## one Na atom on free-standing pristine monolayer 1H-MoS₂, at 4% biaxial tension, transition state for permeation through the layer
r²SCAN+rVV10 results
distortion energy of the sheet: 5.18 eV

## hydroxylated α-cristobalite SiO₂(101) with 4.9 single silanols per nm², etch step (*O)3Si(OH) + HF(g) → (*O)3SiF + H2O(g) (HF replacing OH, with a neighbouring group of the surface as the proton's relay), lateral cell area of 1.63 nm²
HSE06-D3(BJ)//r²SCAN+rVV10 results
remark: not checked against measurements
reactant adsorption energy before reaction (negative means binding): -0.67 eV
reaction energy at infinite separation of both reactants and products: -0.24 eV
E_rxn at the best site found, isolated reactants to isolated products: -0.32 eV
reaction energy from the separated reactants to the adsorbed products, before desorption: -0.47 eV
ΔE_des of the gaseous product: 0.23 eV